{"formula": "NH2/NH-terminated amorphous Si3N4 (4.3 NH2/nm², 4.3 NH/nm²)", "case": "reaction N-H* + Hf(NEtMe)4 → N-Hf(NEtMe)3* + HNEtMe (Hf(NEtMe)4 = tetrakis(ethylmethylamido)hafnium) at a full inhibitor layer of acetic acid (bound by AcOH + NH2* → C2H3O2* + NH3; 4.3 per nm²), less one molecule per cell,, 1.16 nm² supercell, gas pressure 10 Pa", "xc": "transition-state theory on optB88-vdW//r2SCAN+rVV10", "remark": "not checked against measurements; crowded by its periodic images; its edge-sharing tetrahedra may be unusually reactive; one patch of a glass that a learned potential made; the slab has a lower form; with estimated vibrations", "activation energy of the reaction from the adsorbed state, from the local Arrhenius slope at 250 °C [eV]": 1.26, "log10 of the surface reaction rate constant relative to the adsorbed state, k in s⁻¹, T = 250 °C": 1.0}
{"formula": "boron-doped AlN, hexagonal BN-like polymorph with planarity enforced, 8.33% cation-site doping", "case": "epitaxially strained to the (0001) plane of the wurtzite phase at 0% biaxial strain, single Al44B4N48 SQS", "xc": "HSE06 on r2SCAN+rVV10 geometries", "remark": "not checked against measurements", "energy of the highest occupied state measured from the wurtzite film's, with the anions as the common reference [eV]": 1.05, "conduction-band edge referenced to that of the wurtzite film, with anion-site alignment [eV]": 0.26}
{"formula": "aqueous cleavage of the Si-N bond of Si(OH)2-NH in the ring Si(OH)2NH(SiH2NH)2 (a cluster model of silicon nitride) by HF with H3O⁺", "case": "associative reaction path, 1 M etchant as a preformed complex, 3 added explicit waters", "xc": "LC-ωPBE-D3(BJ)/SMD//B3LYP-D4", "remark": "this method missed its lab check", "ΔG of the reactant complex vs. separated reactants (25 °C) [kJ mol⁻¹]": 6.1, "Gibbs energy of activation Δ‡G for TS1 measured from the isolated reactants (formation of the Si-F bond, 25 °C) [kJ mol⁻¹]": 23.3, "free-energy difference at 25 °C (first intermediate, an adduct, minus separated reactants) [kJ mol⁻¹]": -19.0, "ΔG(separated reactants → TS2) at 25 °C (H transfer) [kJ mol⁻¹]": -16.1, "Gibbs free energy of the second intermediate (adduct) relative to the separated reactants at 25 °C [kJ mol⁻¹]": -29.8, "relative Gibbs energy of the post-reaction complex (25 °C, separated reactants as zero) [kJ mol⁻¹]": -78.8}
{"formula": "wurtzite Al0.75Sc0.25N with substitutional Si (4.17% of cations) and substitutional C (4.17% of anions)", "case": "zero pressure, one Al34Sc12Si2C2N46 SQS", "xc": "r2SCAN+rVV10", "mean Bader net atomic charge on aluminum [e]": 2.49, "mean Bader net atomic charge on scandium [e]": 1.89, "mean Bader net atomic charge on silicon [e]": 3.05, "mean Bader net atomic charge on nitrogen [e]": -2.33, "mean Bader net atomic charge on carbon [e]": -3.02}
{"formula": "bare W(110) versus amorphous Si3N4 with 4.3 NH2 and 4.3 NH per nm²", "case": "initial uptake of bis(ethylbenzene)molybdenum after the inhibitor bis(dimethylamino)dimethylsilane (100 Pa; a layer with a one-molecule gap in each cell wherever it stays), precursor at 10 Pa", "xc": "transition-state theory on optB88-vdW//r2SCAN+rVV10 (no better than guessing on published processes)", "remark": "r2SCAN+rVV10 missed its lab check on sticking probabilities; first steps on ideal surfaces, not a film's selectivity; one patch of a glass that a learned potential made; the slab has a lower form; this approach missed its lab check on selectivity; uptake on Si3N4 is rough; uptake on W(110) may be too high", "log10(R_W(110)/R_Si3N4) for uptake at 150 °C": 14.7, "log10(R_W(110)/R_Si3N4) for uptake at 250 °C": 13.2, "log10(R_W(110)/R_Si3N4) for uptake at 350 °C": 12.2}
{"formula": "bare Cu(111)", "case": "N atom (in N2; bonded to N, and to Cu of the surface) of reacted N2O (split into N2 (on Cu) and O (on Cu)), coverage 1.14 per nm²", "xc": "RPBE ΔSCF on r2SCAN+rVV10 geometries", "remark": "other products may be lower", "N 1s core-level binding energy (CLBE, Fermi-level reference, aligned to one measured peak) [eV]": 400.42}
{"formula": "gas-phase DI channel e⁻ + BrF5 → 2e⁻ + BrF4⁺ + F", "xc": "ωB97M-V//ωB97X-D3(BJ)", "remark": "not checked against measurements", "thermochemical threshold E_th(0 K) [eV]": 13.18}
{"formula": "RuO(PhEt) adsorbed on Ru(10-15)", "case": "PhEt: ethylbenzene", "xc": "rev-vdW-DF2", "remark": "this method missed its lab check", "reaction energy to form it from solid ruthenium and gaseous CH4, H2O and H2 [eV]": 4.82}
{"formula": "oxygen-deficient tetragonal HfO2 (P42/nmc), 6.25% of O sites vacant with no charge compensation", "case": "Hf32O60 periodic cell, no epitaxial constraint, relaxed lattice", "xc": "r2SCAN+rVV10", "remark": "this method missed its lab check; the tetragonal cell is distorted, and is tetragonal only on average", "mean static relative permittivity at constant strain": 41.2, "smallest principal static relative permittivity, strain-clamped": 19.2, "intermediate principal low-frequency dielectric constant at constant strain, ionic plus electronic": 43.3, "largest eigenvalue of the static dielectric tensor at fixed strain": 61.1}
{"formula": "melt-quenched amorphous InGaZnO4 (quench rate 270 K/ps)", "case": "O atom (neighbours Ga at 1.77 Å (which has 4 O), Ga at 1.86 Å (4 O), In at 2.10 Å (5 O); 3.3 Å from the defect) at an O vacancy (charge +2; the missing O was bonded to 1 In and 2 Ga; nearest metals Ga at 2.1 Å, In at 2.2 Å, Ga at 2.4 Å, Zn at 3.0 Å and Ga at 3.0 Å), broadening of 1 eV, energy axis shifted so the ZnO peak matches experiment", "xc": "LAK with a full core hole on r2SCAN geometries", "remark": "such values missed their lab check; a learned potential made the glass; includes a lasting rearrangement of the glass", "oxygen K-edge XAS onset (0.25 Mb cross-section threshold) [eV]": 532.66, "O K-edge absorption centroid position in the 528–548 eV window [eV]": 538.80, "E_peak (O K-edge XAS, peak 1 of 3) [eV]": 534.9, "O K-edge XAS peak position (peak 2 of 3) [eV]": 537.5, "energy position of peak 3 of 3 in the O K-edge absorption spectrum [eV]": 546.9}
{"formula": "reaction Ge(O)H⁺(g, rearranged) → GeO⁺(g) + H(g)", "xc": "ωB97M-V//ωB97X-D3(BJ)", "remark": "not checked against measurements", "dissociation energy at 0 K [eV]": 5.89}
{"formula": "monoclinic hafnium oxide", "sg": "P21/c", "case": "complex of H at an interstitial site and C at the O position, ground-state configuration in each charge state", "xc": "DD-r2SCAN", "remark": "not checked against measurements", "lowest of the three principal elastic dipole components, charge -1, Fermi level pinned to the VBM (positive = lattice dilation) [eV]": 5.6, "middle principal elastic dipole moment at charge -1, Fermi level at VBM (sign convention: positive expands the crystal) [eV]": 8.7, "P_1 in the -1 charge state for E_F = E_v (elastic dipole principal values ordered P_1 ≥ P_2 ≥ P_3, positive for dilatation of the crystal) [eV]": 13.1}